compound & case & functional & remark & quadrupole coupling C_Q of ⁷¹Ga [MHz] \\
\hline
underdense amorphous InGaZnO$_4$ of density 4.75 g/cm³ & Ga atom (bonded to 4 O; 3.93 Å from the defect) at an O vacancy (charge +2; the missing O was bonded to 1 In, 1 Ga and 1 Zn; nearest metals In at 2.3 Å, Zn at 2.4 Å, Ga at 2.7 Å, Zn at 2.9 Å and Zn at 3.5 Å) & LAK on r2SCAN geometries & such values missed their lab check; a learned potential made the glass; includes a lasting rearrangement of the glass & -24.9 \\